Formula; System; Functional; Remark; Result
2×1-reconstructed Si(100) with both atoms of each dimer terminated by one H apiece; reaction MoOCl4 → MoOCl3* + Cl* (opening one of the surface's Si-Si bonds), lateral cell area: 1.18 nm²; r²SCAN+rVV10; "not checked against measurements; the path was followed in a higher electronic state"; energy of the adsorbed products relative to the separated reactants -1.65 eV
bare TiN(100); reaction pyrrole → C4H4N* + H* (by C-H scission, on the surface's metal atoms), 1.16 nm² cell; rev-vdW-DF2//r²SCAN+rVV10; not checked against measurements; energy of the adsorbed products relative to the separated reactants 0.25 eV
SiBrCl2* → SiBrCl* + Cl* on the Si-terminated C54-TiSi2(111) surface; -; RPBE//rev-vdW-DF2; not checked against measurements; ΔE_r (each adsorbed species calculated separately) 0.09 eV
Hf(NH)Br2* → HfBr2* + NH* on Hf/N-terminated HfN(100); -; RPBE//rev-vdW-DF2; "this method puts whole depositions too far uphill; the program warned about an electronic state"; ΔE_r (each adsorbed species calculated separately) 1.29 eV
the reaction Al(CH3)Br* → AlBr* + CH3* on Al-terminated Al3Ti(110); -; RPBE//rev-vdW-DF2; this method puts whole depositions too far uphill; ΔE_r (each adsorbed species calculated separately) 0.40 eV
the reaction HCOOH* + O* → HCOO* + OH* on Ru(10-15); -; RPBE//rev-vdW-DF2; not checked against measurements; ΔE_r (each adsorbed species calculated separately) -1.00 eV
reaction Al(CH3CH(CH2)CH3)* + H* → Al* + CH3CH(CH3)CH3* on Al-terminated θ-CuAl2(001); -; optB88-vdW//rev-vdW-DF2; this method puts whole depositions too far uphill; ΔE_r (each adsorbed species calculated separately) -0.48 eV
formation of (CH3)3CNH* and H* from (CH3)3CNH2* on the Mo/N-terminated β-Mo2N(001) slab; -; RPBE//rev-vdW-DF2; not checked against measurements; ΔE_r (each adsorbed species calculated separately) 0.17 eV
surface reaction cyclo[CCCH2CHCCCHCH2](a) → CCHCH2CCCH2CHC(a) on the Rh(211) facet; -; r²SCAN+rVV10//rev-vdW-DF2; "not checked against measurements; the slab's lower magnetic state isn't used"; ΔE_r (each adsorbed species calculated separately) -0.47 eV
OH-terminated amorphous SiO2 (4.1 OH nm⁻²); "reaction [C2H3O2]* + Ti(NMe2)4 → NMe2* + [C2H3O2]Ti(NMe2)3 (Ti(NMe2)4 = tetrakis(dimethylamido)titanium) at a full inhibitor layer of acetic acid (bound by AcOH + OH* → C2H3O2* + H2O; 3.4 per nm²), lateral cell area: 1.45 nm²"; ωB97M-V//r²SCAN+rVV10; "not checked against measurements; one patch of a glass that a learned potential made; the separated products may be too high; the slab has a lower form"; ΔE_rxn (separated reactants → separated products) -0.61 eV
bare (110) face of molybdenum; "reaction MoO2Cl2 → MoO2Cl* + Cl* at a full inhibitor layer of 1-hexyne (bound by BuCCH → C6H9* + ½ H2; 5.9 per nm²), less one molecule per cell,, lateral cell area: 1.54 nm²"; optB88-vdW//r²SCAN+rVV10; not checked against measurements; energy of the adsorbed products relative to the separated reactants -2.91 eV
HCHO* → CH2* + O* on the Si-terminated (10-11) surface of hexagonal MoSi2; -; rev-vdW-DF2; not checked against measurements; ΔE_r (each adsorbed species calculated separately) -1.06 eV